First-principles data

According to LAK on r2SCAN geometries, an O atom (bonded to 1 Ga and 2 Zn; 2.78 Å from the defect) at an O vacancy (charge +2; the missing O was bonded to 1 Ga and 2 Zn; nearest metals Zn at 2.2 Å, Ga at 2.7 Å, Zn at 2.8 Å, Zn at 3.0 Å and Ga at 3.5 Å) in a-InGaZnO4 (cooling rate 3 K/ps) (remark: such values missed their lab check; a learned potential made the glass; includes a lasting rearrangement of the glass) has a quadrupole coupling C_Q of ¹⁷O of 4.22 MHz.

According to DFT (r2SCAN), an O atom (bonded to 4 Zn; 3.49 Å from the defect) at interstitial H (charge -1; as a hydroxyl; nearest metals Zn at 2.5 Å, Zn at 2.6 Å, Zn at 2.7 Å, Zn at 2.7 Å and In at 2.9 Å) in indium zinc oxide (amorphous, 1 In per 3 Zn) (remark: such values missed their lab check; a learned potential made the glass; it may ionize in a larger cell; metals trap two of the electrons, and in HSE06 such forms are almost never as stable as charge +1; includes a lasting rearrangement of the glass) has a quadrupole coupling C_Q of ¹⁷O of 1.79 MHz and a field-gradient asymmetry η of 0.85.

According to LAK on r2SCAN geometries, an O atom (bonded to 2 Ga and 1 Zn; 3.35 Å from the defect) at an O vacancy (charge 0; the missing O was bonded to 3 Ga; nearest metals Ga at 1.5 Å, Ga at 1.9 Å, Ga at 2.1 Å, Zn at 3.2 Å and Zn at 3.6 Å) in gallium zinc oxide (amorphous, 1 Ga per 1 Zn) (remark: such values missed their lab check; a learned potential made the glass; includes a lasting rearrangement of the glass) has a quadrupole coupling C_Q of ¹⁷O of 4.03 MHz.

According to HSE06 on r2SCAN geometries, an O atom (bonded to 1 In and 2 Ga; 2.86 Å from the defect) at interstitial H (charge -1; as a hydroxyl; nearest metals Ga at 2.4 Å, Ga at 2.5 Å, In at 2.6 Å, Ga at 2.8 Å and In at 3.2 Å) in amorphous phase of In-Ga-Zn-O with 2:3:1 cation stoichiometry (remark: such values missed their lab check; a learned potential made the glass; the structure isn't a minimum in HSE06; metals trap two of the electrons, and in HSE06 such forms are almost never as stable as charge +1) has a quadrupole coupling C_Q of ¹⁷O of 4.37 MHz.

At the HSE06 on r2SCAN geometries level, an O atom (bonded to 3 Ga; 2.77 Å from the defect) at an O vacancy holding one H (charge +1; as H on metal; the missing O was bonded to 3 Ga; nearest metals Ga at 1.6 Å, Ga at 1.9 Å, Ga at 2.3 Å, Ga at 3.2 Å and Ga at 3.6 Å) in amorphous Ga-Zn oxide (Ga:Zn = 5:1) (remark: such values missed their lab check; a learned potential made the glass; includes a lasting rearrangement of the glass) shows a quadrupole coupling C_Q of ¹⁷O of 7.06 MHz.

According to LAK on r2SCAN geometries, an O atom (neighbours Zn at 1.89 Å (which has 3 O), In at 2.05 Å (5 O), In at 2.13 Å (5 O); H at 2.23 Å; 1.83 Å from the defect) at an O vacancy with one H 3.5 Å away (charge -1; as H on metal; the missing O was bonded to 1 In, 1 Ga and 1 Zn; the metals nearest to the vacant site are Zn at 1.7 Å, In at 1.9 Å, In at 2.4 Å, Zn at 3.3 Å and In at 3.4 Å) in amorphous phase of In-Ga-Zn-O with 2:1:2 cation stoichiometry (remark: such values missed their lab check; a learned potential made the glass; it may ionize in a larger cell; metals trap two of the electrons, and in HSE06 such forms are almost never as stable as charge +1) has a quadrupole coupling C_Q of ¹⁷O of 2.81 MHz and a field-gradient asymmetry η of 0.42.

According to HSE06 on r2SCAN geometries, an O atom (bonded to 2 In and 2 Zn; 3.31 Å from the defect) at an O vacancy (charge +2; the missing O was bonded to 2 In and 1 Zn; nearest metals In at 2.4 Å, Zn at 2.6 Å, In at 2.8 Å, In at 3.0 Å and In at 3.1 Å) in indium zinc oxide (amorphous, 2 In per 1 Zn) (remark: such values missed their lab check; a learned potential made the glass) has a quadrupole coupling C_Q of ¹⁷O of 2.58 MHz.

At the LAK on r2SCAN geometries level, an O atom (bonded to 2 In and 1 Ga; 3.49 Å from the defect) at an O vacancy holding two H (charge +2; as one H on metal and a hydroxyl; the missing O was bonded to 3 Ga; nearest metals Ga at 1.9 Å, Ga at 2.0 Å, Ga at 2.4 Å, In at 3.3 Å and Ga at 3.3 Å) in amorphous In-Ga oxide (In:Ga = 1:1) (remark: such values missed their lab check; a learned potential made the glass) shows a quadrupole coupling C_Q of ¹⁷O of 4.43 MHz.

At the HSE06 on r2SCAN geometries level, an O atom (neighbours Ga at 1.84 Å (which has 4 O), In at 2.02 Å (4 O), In at 2.25 Å (4 O); 3.62 Å from the defect) at an O vacancy holding one H (charge -1; as H on metal; the missing O was bonded to 1 In and 2 Ga; nearest metals Ga at 1.6 Å, In at 1.7 Å, Ga at 2.1 Å, Ga at 3.2 Å and Ga at 3.8 Å) in indium gallium oxide (amorphous, 1 In per 2 Ga) (remark: such values missed their lab check; a learned potential made the glass; metals trap two of the electrons, and in HSE06 such forms are almost never as stable as charge +1) shows a quadrupole coupling C_Q of ¹⁷O of 6.33 MHz and a field-gradient asymmetry η of 0.56.

At the HSE06 on r2SCAN geometries level, an O atom (bonded to 4 In; 3.51 Å from the defect) at interstitial H (charge -1; as a hydroxyl; nearest metals In at 2.5 Å, In at 2.6 Å, In at 2.7 Å, In at 2.7 Å and In at 3.0 Å) in amorphous phase of In-Ga-Zn-O with 10:1:1 cation stoichiometry (remark: such values missed their lab check; a learned potential made the glass; it may ionize in a larger cell; metals trap two of the electrons, and in HSE06 such forms are almost never as stable as charge +1; includes a lasting rearrangement of the glass) shows a quadrupole coupling C_Q of ¹⁷O of -3.19 MHz.

At the HSE06 on r2SCAN geometries level, an O atom (bonded to 3 Ga; 3.41 Å from the defect) at interstitial H (charge -1; as H on metal; nearest metals Zn at 1.6 Å, Zn at 1.7 Å, Zn at 2.8 Å, Ga at 3.0 Å and Zn at 3.1 Å) in gallium zinc oxide (amorphous, 2 Ga per 1 Zn) (remark: such values missed their lab check; a learned potential made the glass; usually not the lowest form at this charge) shows a quadrupole coupling C_Q of ¹⁷O of 5.35 MHz.

According to LAK on r2SCAN geometries, an O atom (neighbours Ga at 1.87 Å (which has 4 O), In at 2.18 Å (5 O), In at 2.26 Å (3 O), In at 2.34 Å (6 O); 2.45 Å from the defect) at an O vacancy (charge 0; the missing O was bonded to 2 In and 1 Ga; nearest metals In at 1.4 Å, Ga at 1.8 Å, In at 2.9 Å, In at 3.3 Å and Zn at 3.5 Å) in amorphous In-Ga-Zn oxide (In:Ga:Zn = 3:1:1) (remark: such values missed their lab check; a learned potential made the glass; includes a lasting rearrangement of the glass) has a quadrupole coupling C_Q of ¹⁷O of 2.64 MHz and a field-gradient asymmetry η of 0.52.

According to HSE06 on r2SCAN geometries, an O atom (bonded to 2 In and 2 Ga; 3.93 Å from the defect) at an O vacancy holding one H (charge +1; as H on metal; the missing O was bonded to 3 In and 1 Ga; nearest metals Ga at 2.0 Å, In at 2.1 Å, In at 2.2 Å, In at 2.4 Å and In at 3.6 Å) in indium gallium oxide (amorphous, 3 In per 1 Ga) (remark: such values missed their lab check; a learned potential made the glass) has a quadrupole coupling C_Q of ¹⁷O of 1.04 MHz.

At the HSE06 on r2SCAN geometries level, an O atom (bonded to 3 In; 2.98 Å from the defect) at an O vacancy holding one H (charge -1; as H on metal; the missing O was bonded to 2 In and 2 Zn; nearest metals Zn at 2.0 Å, In at 2.0 Å, Zn at 2.2 Å, In at 2.4 Å and Zn at 3.1 Å) in amorphous phase of In-Ga-Zn-O with 5:1:6 cation stoichiometry (remark: such values missed their lab check; a learned potential made the glass; it may ionize in a larger cell; metals trap two of the electrons, and in HSE06 such forms are almost never as stable as charge +1) shows a quadrupole coupling C_Q of ¹⁷O of 5.00 MHz.

According to LAK on r2SCAN geometries, an O atom (bonded to 3 In; to 3 In and 1 Zn without the defect; 3.06 Å from the defect) at interstitial H (charge -1; as H on metal; nearest metals In at 1.9 Å, In at 2.0 Å, Zn at 2.7 Å, In at 2.9 Å and In at 3.5 Å) in indium zinc oxide (amorphous, 5 In per 1 Zn) (remark: such values missed their lab check; a learned potential made the glass; usually not the lowest form at this charge; includes a lasting rearrangement of the glass) has a quadrupole coupling C_Q of ¹⁷O of 5.10 MHz.

According to LAK on r2SCAN geometries, an O atom (bonded to 2 Ga and 1 Zn; 3.84 Å from the defect) at an O vacancy (charge 0; the missing O was bonded to 1 In and 2 Ga; nearest metals Ga at 1.8 Å, In at 1.8 Å, Ga at 2.8 Å, Ga at 3.3 Å and Zn at 3.3 Å) in amorphous In-Ga-Zn oxide (In:Ga:Zn = 1:3:2) (remark: such values missed their lab check; a learned potential made the glass) has a quadrupole coupling C_Q of ¹⁷O of 5.02 MHz.

According to DFT (r2SCAN), an O atom (bonded to 3 In and 1 Ga at 1.95 to 2.20 Å) in amorphous In-Ga-Zn oxide (In:Ga:Zn = 4:1:1) (defect-free, quenched sample 5) (remark: such values missed their lab check; a learned potential made the glass) has a quadrupole coupling C_Q of ¹⁷O of 2.87 MHz and a field-gradient asymmetry η of 0.59.

According to LAK on r2SCAN geometries, an O atom (of a hydroxyl; neighbours Zn at 2.05 Å (which has 4 O), Zn at 2.08 Å (4 O), In at 2.48 Å (5 O); H at 0.968 Å; 0.97 Å from the defect) at an O vacancy holding two H (charge +2; as one H on metal and a hydroxyl; the missing O was bonded to 1 In, 1 Ga and 2 Zn; nearest metals Ga at 1.9 Å, Zn at 2.0 Å, In at 2.6 Å, Ga at 3.3 Å and Zn at 3.5 Å) in amorphous phase of In-Ga-Zn-O with 1:1:4 cation stoichiometry (remark: such values missed their lab check; a learned potential made the glass; the structure isn't a minimum in HSE06) has a quadrupole coupling C_Q of ¹⁷O of -6.84 MHz and a field-gradient asymmetry η of 0.57.

At the DFT (r2SCAN) level, an O atom (neighbours Ga at 1.92 Å (which has 4 O), In at 2.24 Å (5 O), In at 2.24 Å (6 O), In at 2.27 Å (6 O); 1.68 Å from the defect) at an O vacancy with one H 3.7 Å away (charge +1; as H on metal; the missing O was bonded to 3 In and 2 Zn; the metals nearest to the vacant site are Zn at 2.2 Å, In at 2.2 Å, In at 2.3 Å, In at 2.5 Å and Zn at 2.5 Å) in amorphous phase of In-Ga-Zn-O with 2:1:3 cation stoichiometry (remark: such values missed their lab check; a learned potential made the glass) shows a quadrupole coupling C_Q of ¹⁷O of 2.62 MHz and a field-gradient asymmetry η of 0.83.

At the HSE06 on r2SCAN geometries level, an O atom (bonded to 1 In and 3 Zn; 3.78 Å from the defect) at an O vacancy holding one H (charge -1; as H on metal; the missing O was bonded to 1 In, 1 Ga and 1 Zn; nearest metals Zn at 1.5 Å, In at 2.1 Å, Ga at 2.5 Å, Zn at 3.3 Å and Zn at 3.4 Å) in amorphous phase of In-Ga-Zn-O with 5:1:3 cation stoichiometry (remark: such values missed their lab check; a learned potential made the glass; it may ionize in a larger cell; metals trap two of the electrons, and in HSE06 such forms are almost never as stable as charge +1; the sign means little, as η is near 1) shows a quadrupole coupling C_Q of ¹⁷O of -1.53 MHz.

At the DFT (r2SCAN) level, an O atom (bonded to 2 In and 1 Ga at 1.93 to 2.25 Å) in amorphous In-Ga oxide (In:Ga = 1:5) (defect-free, quenched sample 3) (remark: such values missed their lab check; a learned potential made the glass) shows a quadrupole coupling C_Q of ¹⁷O of -2.58 MHz and a field-gradient asymmetry η of 0.68.

At the LAK on r2SCAN geometries level, an O atom (bonded to 1 In and 2 Ga; 3.02 Å from the defect) at an O vacancy holding two H (charge +2; as one H on metal and a hydroxyl; the missing O was bonded to 2 Ga and 1 Zn; nearest metals Ga at 1.7 Å, Zn at 2.1 Å, Ga at 2.9 Å, Ga at 3.1 Å and Zn at 3.3 Å) in amorphous phase of In-Ga-Zn-O with 1:2:1 cation stoichiometry (remark: such values missed their lab check; a learned potential made the glass; includes a lasting rearrangement of the glass) shows a quadrupole coupling C_Q of ¹⁷O of 4.26 MHz.

According to DFT (r2SCAN), an O atom (bonded to 2 In and 1 Ga; 2.94 Å from the defect) at an O vacancy holding one H (charge +1; as H on metal; the missing O was bonded to 4 In; nearest metals In at 2.1 Å, In at 2.1 Å, In at 2.4 Å, In at 2.5 Å and Ga at 3.4 Å) in indium gallium oxide (amorphous, 2 In per 1 Ga) (remark: such values missed their lab check; a learned potential made the glass) has a quadrupole coupling C_Q of ¹⁷O of 4.15 MHz and a field-gradient asymmetry η of 0.50.

At the DFT (r2SCAN) level, an O atom (bonded to 2 In and 1 Zn; 3.92 Å from the defect) at an O vacancy holding two H (charge +2; as one H on metal and a hydroxyl; the missing O was bonded to 1 In and 3 Zn; nearest metals Zn at 1.7 Å, In at 1.9 Å, Zn at 2.2 Å, Zn at 2.7 Å and In at 3.3 Å) in amorphous In-Zn oxide (In:Zn = 1:2) (remark: such values missed their lab check; a learned potential made the glass) shows a quadrupole coupling C_Q of ¹⁷O of 4.30 MHz and a field-gradient asymmetry η of 0.09.